Computed values

GaAlPSb (P3m1) by PET-OMat-S (machine-learned potential) (remark: without LO-TO splitting) → highest-frequency Γ mode without LO–TO splitting 395 1/cm
Sc5InN6 (C2/m) by GGA-PBEsol (remark: without LO-TO splitting) → highest-frequency Γ mode without LO–TO splitting 582 1/cm